Computed values

- Mg3YLu2Ir2Au (space group Amm2): r2SCAN heat of formation -0.75 eV atom⁻¹
- InSb4S7 (space group P-3m1): rev-vdW-DF2 heat of formation -0.37 eV atom⁻¹
- V3MoGe8 (space group Immm): PBEsol heat of formation -0.24 eV atom⁻¹
- CuGa3As2Se2 (space group P-4m2): SCAN (remark: doubtful: it includes the strain energy of another functional's geometry) heat of formation -0.44 eV atom⁻¹
- Sc2AlBN4 (space group P-6m2): vdW-DF3-opt1 (remark: doubtful: it includes the strain energy of another functional's geometry) heat of formation -0.97 eV atom⁻¹
- SnGePb4 (space group P-3m1): MS1 heat of formation 0.19 eV atom⁻¹
- Co2Ni3PtSi6 (space group Pm): r2SCAN heat of formation -0.42 eV atom⁻¹
- ordered Ge0.5Sn0.5OCl (space group P4mm): rev-vdW-DF2 heat of formation -1.12 eV atom⁻¹
- Ni2Cu2InSn (space group P-6m2): RPA@r2SCAN heat of formation -0.11 eV atom⁻¹
- MgCdBeSnS4 (space group I-4): PBEsol heat of formation -0.77 eV atom⁻¹
- ZnTiF6 (space group Fm-3m): PBEsol heat of formation -2.99 eV atom⁻¹
- NaLaTi2O6 (space group R3): SevenNet-0+D3(BJ) (machine-learned potential) heat of formation -3.14 eV atom⁻¹
- Cs2TeCl4Br2 (space group I4/mmm): LAK heat of formation -1.53 eV atom⁻¹
- NbZrVS6 (space group P3m1): PBEsol (remark: doubtful: it includes the strain energy of another functional's geometry) heat of formation -1.19 eV atom⁻¹
- WCoPt6 (space group Fmmm): HSE06 (remark: doubtful) heat of formation -0.32 eV atom⁻¹
- Ru3AgCo3 (space group R3m): PET-OMat-S (machine-learned potential) heat of formation 0.29 eV atom⁻¹